Compound  Symmetry  Method  Remark  ΔE_C* − ΔE_O* (RPBE) [eV]
ZrTi2Co  Cmcm  RPBE  +3.58 eV and +3.14 eV on other faces  3.057